Simulation summary

* interstitial O in amorphous In-Zn-O with an In/Zn atomic ratio of 2/1, at the position where it settles into a peroxide moiety at charge 0, one O bridging In atoms at 2.17 and 2.18 Å, the other bridging In atoms at 2.14 and 2.26 Å: DFT (r2SCAN) (remark: a learned potential made the glass; not checked against measurements, and a related check on crystals missed; one site in one model) E(−2/0) - E_VBM 0.47 eV
* InAs (indium monoarsenide), substitutional barium impurity at the indium site, atoms exchanged with reservoirs of the pure elements: rev-vdW-DF2 with HSE06 band edges (remark: not converged with the cell's size; not checked against measurements) formation energy ΔE_f with the Fermi level at the center of the bandgap 0.05 eV, favoured charge state with the Fermi energy at the middle of the band gap 1 e
* antipolar Hf0.5Zr0.5O2 (orthorhombic, Pbca, No. 61) with cation-site occupancies of 3.12% La and 3.12% Sc and a compensating O-site vacancy fraction of 1.56%, zero external stress, random alloy modelled by one Hf15Zr15LaScO63 SQS: DFT (r2SCAN) (remark: not checked against measurements) total energy difference with respect to the polar Pca2_1 polymorph -12.2 meV per formula unit
* pre-reaction complex of the gas-phase ligand exchange NbI5 + BH3 → NbHI4 + BH2I, spin multiplicity 1: PW6B95-D3(BJ)//ωB97X-D3(BJ) (remark: not checked against measurements) relative enthalpy at 298 K (vs. separated reactants) -36.7 kJ/mol